DFT results

Crystal; Method; Remark; Thermochemical reaction threshold ΔE(0 K) [eV]
gas-phase PF3⁺ formation via e⁻ + W(PF3)2 → W(PF3) + PF3⁺ + 2e⁻; r2SCAN-D4//ωB97X-D3(BJ); "not checked against measurements; a ground state's spin is unsure"; 12.84